When Pb (100) on top of BeSe (110) is calculated with r²SCAN+rVV10, the minimum atom–atom distance between film and substrate is 3.55 Å and the interface dipole Δ is -0.172 eV.
We ran r²SCAN+rVV10 on rhombohedral Al2O3 (0001) on top of RuTe2 (111) and found that its work per unit area to separate the interface into two free surfaces is 0.663 J/m², its minimum atom–atom distance between film and substrate is 2.72 Å and its interface dipole Δ is 0.523 eV.
We ran r²SCAN+rVV10 on orthorhombic MgGa2SnN4 (magnesium gallium tin nitride) in Pmn2_1 and found that its bulk modulus B is 165 GPa.
When YF3 (111) on top of Li2AgSb (110) is calculated with r²SCAN+rVV10, the work per unit area to separate the interface into two free surfaces is 1.13 J/m², the minimum atom–atom distance between film and substrate is 1.85 Å and the interface dipole Δ is -0.578 eV.
We ran r²SCAN+rVV10 on AlInP2 (100) [zincblende (110)] on top of BaSnO3 (110) and found that its work per unit area to separate the interface into two free surfaces is 1.94 J/m², its minimum atom–atom distance between film and substrate is 1.80 Å and its interface dipole Δ is 1.31 eV.
We ran r²SCAN+rVV10 on Pt (100) on top of SrZn2P2 (10-11), fit 3 and found that its minimum atom–atom distance between film and substrate is 2.36 Å and its interface dipole Δ is 2.73 eV.
When a film of Sb (0001) on CaTiO3 (001) is calculated with r²SCAN+rVV10 with HSE06 band edges, the electron barrier height is 0.822 eV.
We ran r²SCAN+rVV10 on ScPt (110) on top of AlInN2 (100) [wurtzite (11-20)] (remark: this method failed a lab check: work of separation) and found that its work per unit area to separate the interface into two free surfaces is 3.52 J/m².
We ran r²SCAN+rVV10 on Bi2Se3O10 (100) on top of Cu2ZnSnS4 (001) and found that its work per unit area to separate the interface into two free surfaces is 0.461 J/m², its minimum atom–atom distance between film and substrate is 2.39 Å and its interface dipole Δ is 0.348 eV.
We ran a dielectric-dependent hybrid+SOC on a KNbO3/Ba0.5Sr0.5Hf0.25Ti0.75O3 heterostructure, coherently strained to (001)-oriented SrTiO3 (remark: this method failed a lab check: barrier for electrons) and found that its conduction band step from KNbO3 to Ba0.5Sr0.5Hf0.25Ti0.75O3 is 0.768 eV.
When K2SO4 (010) on top of Cu2O (110) is calculated with r²SCAN+rVV10, the work per unit area to separate the interface into two free surfaces is 0.633 J/m², the minimum atom–atom distance between film and substrate is 1.89 Å and the interface dipole Δ is -1.26 eV.
When P-6m2 MoP(10-10) on P4/nmm BaHBr(001) is calculated with r²SCAN+rVV10 (remark: this method failed a lab check: work of separation), the work per unit area to separate the interface into two free surfaces is 0.308 J/m².
When Gd2O3 (110) on top of GdGaO3 (100) is calculated with r²SCAN+rVV10, the work per unit area to separate the interface into two free surfaces is 1.76 J/m², the minimum atom–atom distance between film and substrate is 2.23 Å and the interface dipole Δ is -1.29 eV.
We ran r²SCAN+rVV10 with HSE06 band edges on AlSb (110) on Si2CN4 (100) and found that its valence band step from Si2CN4 to AlSb is 1.75 eV and its conduction band step from Si2CN4 to AlSb is -2.47 eV.
When Fm-3m Rh(100) on I4/mmm Sr3Ti2O7(001) is calculated with r²SCAN+rVV10 (remark: this method failed a lab check: work of separation), the work per unit area to separate the interface into two free surfaces is 1.43 J/m².
When BaZrO3 (100) on top of hexagonal MoTe2 (0001) is calculated with r²SCAN+rVV10, the work per unit area to separate the interface into two free surfaces is 0.507 J/m², the minimum atom–atom distance between film and substrate is 3.21 Å and the interface dipole Δ is -0.0387 eV.
We ran r²SCAN+rVV10 on cubic C (100) on top of NaCl (100) and found that its work per unit area to separate the interface into two free surfaces is 0.494 J/m² and its minimum atom–atom distance between film and substrate is 2.58 Å.
We ran r2SCAN meta-GGA on cubic ZrSb (zirconium antimonide) in P2_13 and found that its W_adh with a sapphire (0001) substrate from r²SCAN is 1.19 J/m².
We ran r²SCAN+rVV10 on Sr2B2O5 (001) on top of AlSb (110) and found that its work per unit area to separate the interface into two free surfaces is 0.716 J/m², its minimum atom–atom distance between film and substrate is 1.81 Å and its interface dipole Δ is -2.04 eV.
We ran r²SCAN+rVV10 on HfSe3 (001) on top of MnTiO3 (10-14) and found that its work per unit area to separate the interface into two free surfaces is 0.439 J/m², its minimum atom–atom distance between film and substrate is 2.92 Å and its interface dipole Δ is -0.544 eV.
When P63/mmc Ti2AlN(0001) on P63/mmc Ti3Al(0001) is calculated with r²SCAN+rVV10, the work per unit area to separate the interface into two free surfaces is 5.12 J/m², the minimum atom–atom distance between film and substrate is 2.83 Å and the ΔΦ (Ti2AlN relative to Ti3Al) is 0.591 eV.
We ran r²SCAN+rVV10 with HSE06 band edges on the Bi (01-12)/MgB4 (100) interface (remark: this method failed a lab check: a barrier's change between two metals on one substrate) and found that its electron barrier height is 1.38 eV and its hole barrier height is -0.710 eV.
We ran r²SCAN+rVV10 with HSE06 band edges on a film of Pt (111) on LiNbO3 (11−20) and found that its electron barrier height is 1.58 eV.
We ran r²SCAN+rVV10 with HSE06 band edges on the PtCoO2 (0001)/LaInO3 (110) interface, fit 2 (remark: this method failed a lab check: a barrier's change between two metals on one substrate) and found that its electron barrier height is 2.79 eV and its hole barrier height is 1.56 eV.